Computed values

crystal & space group & method & remark & formation energy [eV per atom] \\
\hline
rhombohedral FePtNi$_2$ & R$\bar{3}$m, rhombohedral & SevenNet-l3i5 (machine-learned potential) & - & 0.03 \\
trigonal CdZnS$_2$ & P3m1, trigonal & SevenNet-0 (machine-learned potential) & - & -0.70 \\
cubic titanium nitride fluoride (TiNF) & F$\bar{4}$3m, cubic & GGA-PBEsol & - & -1.93 \\
WMoN2 & P3m1 & PET-OMAD-S (machine-learned potential) & - & -0.28 \\
monoclinic TaSi$_4$Ge$_5$ & Cm, monoclinic & PET-OMat-S (machine-learned potential) & - & 0.29 \\
orthorhombic Ho$_3$Ru$_6$Co$_2$B$_6$ & Fmmm, orthorhombic & GGA-PBE & - & -0.49 \\
triclinic Hf$_3$ZrO$_8$ & P1, triclinic & MS2 & doubtful: it includes the strain energy of another functional's geometry & -3.71 \\
RbAu3S2 & C2/m & PBE+D3(BJ) & doubtful: it includes the strain energy of another functional's geometry & -0.26 \\
InGaAl2O6 & R3, no. 146 & GGA-PBEsol & - & -2.44 \\
orthorhombic HfSnSi$_2$O$_8$ & Immm, orthorhombic & SevenNet-0 (machine-learned potential) & - & -2.49 \\
monoclinic germanium carbide (GeC) & Cm, monoclinic & WC & - & 0.76 \\
trigonal Ti$_2$NbMoS$_8$ & P3m1, trigonal & GGA-PBE & doubtful: it includes the strain energy of another functional's geometry & -1.07 \\
trigonal AuCu$_5$I$_6$ & P3m1, trigonal & SevenNet-0 (machine-learned potential) & - & -0.23 \\
monoclinic V$_3$Mn$_3$Pb$_2$ & Pm, monoclinic & GGA-PBEsol & - & 0.22 \\
trigonal MgCdZnTe$_3$ & P3m1, trigonal & WC & - & -0.46 \\
rhombohedral Zr$_5$Al$_2$C$_3$ & R$\bar{3}$m, rhombohedral & r²SCAN & - & -0.85 \\
monoclinic ZrTa$_3$Si$_4$ & Pm, monoclinic & GGA-PBEsol & - & -0.61 \\
trigonal TaNbWC$_3$ & P3m1, trigonal & PET-OMat-S (machine-learned potential) & - & -0.31 \\
Lu2Si3O9 & P63/mcm & MACE-MPA-0 (machine-learned potential) & - & -3.27 \\
Nb2Cu & P4/mmm & GGA-PBE & - & 0.63 \\
cubic Ta$_3$SiGe$_4$ & P$\bar{4}$3m, cubic & GGA-PBEsol & - & 0.92 \\
LiMn11O17 & R3m & PBE+U & - & -1.93 \\
hexagonal NiIn$_3$ & P6$_3$/mmc, hexagonal & r²SCAN & - & 0.07 \\
tetragonal NaBiTe$_2$ & P4/mmm, tetragonal & GGA-PBE & doubtful: it includes the strain energy of another functional's geometry & -0.42 \\
tetragonal La$_2$ZnSnO$_6$ & P4/mmm, tetragonal & GGA-PBEsol & - & -2.45 \\
orthorhombic Sn$_3$GePb$_2$ & Imm2, orthorhombic & RPBE & - & 0.12 \\
tetragonal Mn$_2$Ir$_3$Ni$_3$ & P4mm, tetragonal & GGA-PBEsol & - & -0.10 \\
tetragonal SiGeO$_4$ & P$\bar{4}$2$_1$m, tetragonal & GGA-PBEsol & - & -2.23 \\
trigonal In$_2$PBi & P3m1, trigonal & LDA & doubtful: it includes the strain energy of another functional's geometry & 0.01 \\
monoclinic Zr$_6$CP$_5$ & C2/m, monoclinic & SevenNet-l3i5 (machine-learned potential) & - & -1.29 \\
Cs3TaO8 & I-42m & GGA-PBE & doubtful: it includes the strain energy of another functional's geometry & -1.40 \\
orthorhombic Mg$_3$ZnO$_4$ & Cmmm, orthorhombic & GGA-PBE & - & -2.37 \\